DFT results

B3LYP-D4/C-PCM gives the third transition state in the aqueous cleavage of the Ge-N bond of GeF3-NH2 (a cluster model of the oxidised surface of a nitride of Ge) by water (3 further explicit waters, in pure water, associative path; at this point: 2 H transfers) a d(Ge–N) for the bond to the leaving group of 1.853 Å and an imaginary frequency (absolute value) of 454 cm^-1.